| compound | space group | case | theory | result |
|---|---|---|---|---|
| Sc12Co5Al | Immm | - | r2SCAN | heat of formation -0.21 eV/atom |
| ScHf6N | C2/c | (312) facet | r2SCAN | E_surf 1.95 J/m^2 |